Calculations on an Rh adatom on suspended graphene with a V$_{4}$ vacancy (a C atom plus its three nearest neighbours) (where it lands) with r2SCAN+rVV10 (remark: this method missed its lab check) yield a distance from the sheet's mid-plane of 0.00 Å.

With r2SCAN+rVV10, we obtain for single Cd atom on freestanding pristine monolayer 1H-WSe$_{2}$ (where it lands) (remark: this method missed its lab check) a distance from the sheet's mid-plane of 4.66 Å.

With r2SCAN+rVV10, we obtain for a single Mo adatom on suspended graphene with one C vacancy, biaxially stretched by 4% (at the transition state for passing through) a distance from the sheet's mid-plane of 0.00 Å, a Bader charge of Mo of 1.23 e, a Hirshfeld moment of Mo of 1.82 μB, a net spin moment of 2 μB, a shortest Mo-C distance of 1.85 Å and a deformation energy of the sheet of 1.09 eV.

Calculations on single Ni atom on free-standing monolayer 1H-MoTe$_{2}$ with a single Mo vacancy (at its deepest site) with r2SCAN+rVV10 yield a distance from the sheet's mid-plane of 0.00 Å, a Bader charge of Ni of 0.06 e, a Hirshfeld moment of Ni of 0.00 μB, a net spin moment of 0 μB and a shortest Ni-Te distance of 2.56 Å.

Calculations on one Cu atom on free-standing pristine monolayer MoS$_{2}$ in the 1H phase, under 4% biaxial tension (at the transition state for passing through) with r2SCAN+rVV10 yield a distance from the sheet's mid-plane of 0.00 Å, a Bader charge of Cu of 0.33 e, a Hirshfeld moment of Cu of 0.10 μB, a net spin moment of 1 μB, a shortest Cu-Mo distance of 2.29 Å and a shortest Cu-S distance of 2.41 Å.

With r2SCAN+rVV10, we obtain for one Mo atom on suspended single-layer 1H-MoSe$_{2}$ with two vertically aligned Se vacancies, one per face (where it lands) (remark: this method missed its lab check) a distance from the sheet's mid-plane of 1.47 Å.

Calculations on one Ni atom on free-standing graphene with a single C vacancy whose 3 rim atoms are replaced by N (where it lands) with r2SCAN+rVV10 (remark: this method missed its lab check) yield a distance from the sheet's mid-plane of 1.08 Å.

Calculations on one Sr atom on free-standing graphene with a divacancy whose 4 rim atoms are replaced by O (where it lands) with r2SCAN+rVV10 (remark: this method missed its lab check) yield a distance from the sheet's mid-plane of 1.20 Å.

With r2SCAN+rVV10, we obtain for one Ar atom on free-standing graphene with a divacancy whose 4 rim atoms are replaced by N (at the transition state for passing through) a distance from the sheet's mid-plane of 0.00 Å, a lateral distance from the defect's centre of 0.00 Å, a Bader charge of Ar of 0.11 e, a shortest distance from the guest Ar to the sheet's N of 2.29 Å, a widening of the opening (mean in-plane move of the nearest atoms away from the guest) of 0.17 Å and a largest displacement of an atom of the sheet of 0.81 Å.

With r2SCAN+rVV10, we obtain for one Fe atom on free-standing monolayer 1H-MoS2 with O in place of both S atoms of one column (at the transition state for passing through) a distance from the sheet's mid-plane of 0.83 Å, a Bader charge of Fe of 0.89 e, a Hirshfeld moment of Fe of 2.53 μB, a net spin moment of 2 μB, a shortest Fe-O distance of 1.89 Å and a shortest Fe-Mo distance of 2.25 Å.

Calculations on one Pd atom on unsupported monolayer h-BN with a hole formed by removing one N and its three neighbours, its 6 rim atoms each bonded to one H (at the transition state for passing through) with r2SCAN+rVV10 yield a distance from the sheet's mid-plane of 0.00 Å, a Bader charge of Pd of 0.02 e, a Hirshfeld moment of Pd of 0.00 μB, a net spin moment of 0 μB, a shortest Pd-H distance of 2.00 Å and a shortest Pd-N distance of 2.53 Å.

Calculations on single Li atom on defective monolayer h-BN (free-standing, single B vacancy) (at the transition state for passing through) with r2SCAN+rVV10 yield a distance from the sheet's mid-plane of 0.00 Å, a Bader charge of Li of 0.86 e, a Hirshfeld moment of Li of 0.06 μB, a net spin moment of 2 μB, a shortest Li-N distance of 1.77 Å and a deformation energy of the sheet of 0.52 eV.